First-principles data

1. ordered In₀.₄Al₀.₆As₀.₄Sb₀.₆ [R3m], on the lattice of In2Ga3As2Sb3: SevenNet-0 (machine-learned potential) (remark: without LO-TO splitting) highest phonon wavenumber at q = 0 (without LO–TO splitting) 308 cm-1
2. Mo₃Se₂Te₆Ti [P3m1]: hybrid DFT (HSE06) density of states within about 0.4 eV of the Fermi energy 0.125 states/eV per atom
3. Cd3ZnTe4 [I-42m]: hybrid DFT (HSE06) calculated minimum vertical band gap 1.620 eV
4. stannite-type copper zinc germanium selenide, -1% biaxial strain in the (001) plane: HISS calculated VBM–CBM gap 1.45 eV; vs observed: unstrained Cu2ZnGeSe4 (phase not stated): band gap 1.63 eV (direct)